Calculated properties

Formula	System	Method	Remark	Length of the reacting H–C bond in the transition-state structure [Å]	Length of the reacting In–O bond in the transition-state structure [Å]	Length of the reacting O–H bond in the transition-state structure [Å]	Length of the reacting In–C bond in the transition-state structure [Å]
amorphous HfO2 surface with an OH density of 6.7 nm⁻²	reaction O-H* + InMe3 → O-InMe2* + CH4 (InMe3 = trimethylindium) at a full inhibitor layer of aniline (bound by aniline + OH* → C6H6N* + H2O; 4.2 per nm²), less one molecule per cell,, surface cell area 1.19 nm²	r2SCAN+rVV10	one patch of a glass that a learned potential made	1.45	2.30	1.19	2.38